## film of tetragonal MoSi$_2$ (001) on orthorhombic CaSO$_4$ (010)
r2SCAN+rVV10 results
minimum atom–atom distance between film and substrate: 1.89 Å
dipole-induced potential shift at the interface: 1.10 eV

## film of hexagonal Dy (10$\bar{1}$0) on orthorhombic InVO$_4$ (011)
r2SCAN+rVV10 results
minimum atom–atom distance between film and substrate: 2.16 Å
dipole-induced potential shift at the interface: -1.36 eV

## film of β-Mo$_2$N (100) on orthorhombic GeSe (100)
r2SCAN+rVV10 results
minimum atom–atom distance between film and substrate: 2.52 Å
dipole-induced potential shift at the interface: -0.0254 eV

## film of hexagonal C (0001) on tetragonal SnO (001)
r2SCAN+rVV10 results
minimum atom–atom distance between film and substrate: 3.80 Å
dipole-induced potential shift at the interface: -0.0423 eV

## film of cubic CoAl (110) on proustite Ag$_3$AsS$_3$ (11$\bar{2}$0)
r2SCAN+rVV10 results
minimum atom–atom distance between film and substrate: 2.16 Å
dipole-induced potential shift at the interface: 0.343 eV

## film of fcc Cu (110) on cubic Y$_3$Al$_5$O$_{12}$ (110)
r2SCAN+rVV10 results
minimum atom–atom distance between film and substrate: 1.87 Å

## film of hexagonal BaAg$_5$ (11$\bar{2}$1) on perovskite YScO$_3$ (110)
r2SCAN+rVV10 results
minimum atom–atom distance between film and substrate: 2.40 Å
dipole-induced potential shift at the interface: 1.10 eV

## film of rutile IrO$_2$ (110) on cubic BaTe (100)
r2SCAN+rVV10 results
minimum atom–atom distance between film and substrate: 2.30 Å
dipole-induced potential shift at the interface: 2.97 eV

## film of cubic CdF$_2$ (110) on trigonal SiO$_2$ (10$\bar{1}$0)
r2SCAN+rVV10 results
minimum atom–atom distance between film and substrate: 1.60 Å

## film of hexagonal Ti$_2$InN (0001) on trigonal Li$_2$CeN$_2$ (0001)
r2SCAN+rVV10 results
minimum atom–atom distance between film and substrate: 3.02 Å
dipole-induced potential shift at the interface: 2.08 eV

## film of L12 CuAu$_3$ (100) on monoclinic Al$_2$O$_3$ (100)
r2SCAN+rVV10 results
minimum atom–atom distance between film and substrate: 2.61 Å
dipole-induced potential shift at the interface: 1.39 eV

## film of rhombohedral As (0001) on chalcopyrite MgGeP$_2$ (101), lattice match 2
r2SCAN+rVV10 results
minimum atom–atom distance between film and substrate: 2.31 Å
dipole-induced potential shift at the interface: 0.246 eV

## film of fcc Ag (111) on rhombohedral CaMgC$_2$O$_6$ (21$\bar{3}$4)
r2SCAN+rVV10 results
minimum atom–atom distance between film and substrate: 2.44 Å
dipole-induced potential shift at the interface: 0.531 eV

## film of fcc Ag (111) on orthorhombic SrH$_2$ (100), lattice match 2
r2SCAN+rVV10 results
minimum atom–atom distance between film and substrate: 1.86 Å
dipole-induced potential shift at the interface: 1.47 eV

## I4/mcm Zr2Ni(101) on P-3m1 PtS2(0001)
r2SCAN+rVV10 results
minimum atom–atom distance between film and substrate: 2.12 Å
dipole-induced potential shift at the interface: -2.13 eV

## film of rhombohedral Bi$_3$Se$_4$ (0001) on tetragonal TeO$_2$ (101)
r2SCAN+rVV10 results
minimum atom–atom distance between film and substrate: 3.25 Å
dipole-induced potential shift at the interface: -0.0648 eV